Simulation summary

Formula, Space group, Theory, Remark, Mixing enthalpy with respect to I4/mmm Ti2Au3 and I4/mmm Ti2Ag3 [meV/atom]
Ti4Ag3Au3, "Cmmm, No. 65", r²SCAN, doubtful: the cell and its end members may not have kept one structure, -30.14